Crystal; System; Functional; Result
second intermediate in the aqueous cleavage of the Si-C bond of SiF3-CH3 (a cluster model of a low-k organosilicate) by HF2⁻; "2 further explicit waters, etchant at 1 mol/L, associative path; at this point: adduct"; ωB97M-V/SMD//B3LYP-D4; "Si-C Wiberg bond order (bond to the leaving group) 0.70; intrinsic atomic orbital charge on the central Si 1.90 e; intrinsic atomic orbital charge on the leaving C -0.93 e"
first transition state in the aqueous cleavage of the Si-C bond of SiF3-CH2SiH3 (a cluster model of SiC or SiCO) by water; "3 further explicit waters, in pure water, associative path; at this point: Si-O forms"; ωB97M-V/SMD//B3LYP-D4; "Si-C Wiberg bond order (bond to the leaving group) 0.81; intrinsic atomic orbital charge on the central Si 1.96 e; intrinsic atomic orbital charge on the leaving C -1.14 e; Si-O Wiberg bond order (forming bond) 0.22"
intermediate in the aqueous cleavage of the Si-C bond of Si(CH2SiH3)(OH)2-CH2SiH3 (a cluster model of SiC or SiCO) by F⁻; "3 further explicit waters, etchant at 1 mol/L, associative path; at this point: adduct"; ωB97M-V/SMD//B3LYP-D4; "Si-C Wiberg bond order (bond to the leaving group) 0.75; intrinsic atomic orbital charge on the central Si 1.70 e; intrinsic atomic orbital charge on the leaving C -1.10 e; Si-F Wiberg bond order (new bond) 0.37"
first intermediate in the aqueous cleavage of the Si-C bond of SiF3-CH3 (a cluster model of a low-k organosilicate) by HF2⁻; "6 further explicit waters, etchant at 1 mol/L, associative path; at this point: adduct"; ωB97M-V/SMD//B3LYP-D4; "Si-C Wiberg bond order (bond to the leaving group) 0.79; intrinsic atomic orbital charge on the central Si 1.95 e; intrinsic atomic orbital charge on the leaving C -0.94 e"
second transition state in the aqueous cleavage of the Si-C bond of SiF3-CH2SiH3 (a cluster model of SiC or SiCO) by water; "3 further explicit waters, in pure water, associative path; at this point: H transfer"; ωB97M-V/SMD//B3LYP-D4; "Si-C Wiberg bond order (bond to the leaving group) 0.75; intrinsic atomic orbital charge on the central Si 1.92 e; intrinsic atomic orbital charge on the leaving C -1.14 e"
second transition state in the aqueous cleavage of the Si-C bond of Si(OH)3-CH2SiH3 (a cluster model of SiC or SiCO) by two HF; "3 further explicit waters, etchant at 1 mol/L, its parts already together, associative path; at this point: Si-C breaks and H transfer"; ωB97M-V/SMD//B3LYP-D4; "Si-C Wiberg bond order (bond to the leaving group) 0.42; intrinsic atomic orbital charge on the central Si 1.88 e; intrinsic atomic orbital charge on the leaving C -1.14 e"
the second transition state in the aqueous cleavage of the Si-C bond of Si(OH)3-C(SiH3)3 (a cluster model of SiC or SiCO) by OH⁻; "3 further explicit waters, etchant at 1 mol/L, associative path; at this point: Si-C breaks and H transfer"; ωB97M-V/SMD//B3LYP-D4; "Si-C Wiberg bond order (bond to the leaving group) 0.29; intrinsic atomic orbital charge on the central Si 1.84 e; intrinsic atomic orbital charge on the leaving C -1.49 e"
the second transition state in the aqueous cleavage of the Si-C bond of SiF3-CH3 (a cluster model of a low-k organosilicate) by F⁻ with NH4⁺; "3 further explicit waters, etchant at 1 mol/L, its parts already together, associative path; at this point: Si-O forms"; ωB97M-V/SMD//B3LYP-D4; "Si-C Wiberg bond order (bond to the leaving group) 0.77; intrinsic atomic orbital charge on the central Si 1.92 e; intrinsic atomic orbital charge on the leaving C -0.92 e; Si-O Wiberg bond order (forming bond) 0.10"
the first transition state in the aqueous cleavage of the Si-C bond of Si(OH)F2-CH2SiH3 (a cluster model of SiC or SiCO) by acid hydrolysis with H3O⁺; "3 further explicit waters, etchant at 1 mol/L, associative path; at this point: Si-O forms"; ωB97M-V/SMD//B3LYP-D4; "Si-C Wiberg bond order (bond to the leaving group) 0.81; intrinsic atomic orbital charge on the central Si 1.92 e; intrinsic atomic orbital charge on the leaving C -1.14 e; Si-O Wiberg bond order (forming bond) 0.20"
first transition state in the aqueous cleavage of the Si-C bond of Si(OH)3-CH2SiH3 (a cluster model of SiC or SiCO) by F⁻; "4 further explicit waters, etchant at 1 mol/L, associative path; at this point: Si-F forms"; ωB97M-V/SMD//B3LYP-D4; "Si-C Wiberg bond order (bond to the leaving group) 0.76; intrinsic atomic orbital charge on the central Si 1.81 e; intrinsic atomic orbital charge on the leaving C -1.11 e; Si-F Wiberg bond order (forming bond) 0.22"
first transition state in the aqueous cleavage of the Si-C bond of Si(OH)3-CH2NH2 (a cluster model of a low-k film, as made or after a plasma) by OH⁻; "3 further explicit waters, etchant at 1 mol/L, associative path; at this point: Si-O forms"; ωB97M-V/SMD//B3LYP-D4; "Si-C Wiberg bond order (bond to the leaving group) 0.68; intrinsic atomic orbital charge on the central Si 1.75 e; intrinsic atomic orbital charge on the leaving C -0.58 e; Si-O Wiberg bond order (forming bond) 0.26"
the intermediate in the aqueous cleavage of the Si-C bond of SiF3-CH3 (a cluster model of a low-k organosilicate) by H3PO4; "3 further explicit waters, etchant at 1 mol/L, associative path; at this point: adduct"; ωB97M-V/SMD//B3LYP-D4; "Si-C Wiberg bond order (bond to the leaving group) 0.80; intrinsic atomic orbital charge on the central Si 1.91 e; intrinsic atomic orbital charge on the leaving C -0.94 e; Si-O Wiberg bond order (new bond) 0.61"
the second transition state in the aqueous cleavage of the Si-C bond of SiF3-CH2SiH3 (a cluster model of SiC or SiCO) by HF; "3 further explicit waters, etchant at 1 mol/L, associative path; at this point: Si-O forms, Si-C breaks and 2 H transfers"; ωB97M-V/SMD//B3LYP-D4; "Si-C Wiberg bond order (bond to the leaving group) 0.50; intrinsic atomic orbital charge on the central Si 2.03 e; intrinsic atomic orbital charge on the leaving C -1.10 e"
the first transition state in the aqueous cleavage of the Si-C bond of Si(OH)2F-CH3 (a cluster model of a low-k organosilicate) by F⁻; "3 further explicit waters, etchant at 1 mol/L, associative path; at this point: Si-F forms"; ωB97M-V/SMD//B3LYP-D4; "Si-C Wiberg bond order (bond to the leaving group) 0.78; intrinsic atomic orbital charge on the central Si 1.87 e; intrinsic atomic orbital charge on the leaving C -0.94 e; Si-F Wiberg bond order (forming bond) 0.17"
intermediate in the aqueous cleavage of the Si-C bond of Si(CH2SiH3)(OH)2-CH2SiH3 (a cluster model of SiC or SiCO) by OH⁻; "3 further explicit waters, etchant at 1 mol/L, associative path; at this point: adduct"; ωB97M-V/SMD//B3LYP-D4; "Si-C Wiberg bond order (bond to the leaving group) 0.76; intrinsic atomic orbital charge on the central Si 1.65 e; intrinsic atomic orbital charge on the leaving C -1.08 e"
first transition state in the aqueous cleavage of the Si-C bond of Si(OH)3-CH2Cl (a cluster model of a low-k film, as made or after a plasma) by HF2⁻; "3 further explicit waters, etchant at 1 mol/L, associative path; at this point: Si-F forms and H transfer"; ωB97M-V/SMD//B3LYP-D4; "Si-C Wiberg bond order (bond to the leaving group) 0.71; intrinsic atomic orbital charge on the central Si 1.82 e; intrinsic atomic orbital charge on the leaving C -0.70 e; Si-F Wiberg bond order (forming bond) 0.22"